Simulation summary

TaMoCN (#186), P3m1 order with 25% unlike pairs by r2SCAN-L (remark: doubtful: it includes the strain energy of another functional's geometry) -> energy relative to the P3m1 order with 12% unlike pairs 19.19 meV/atom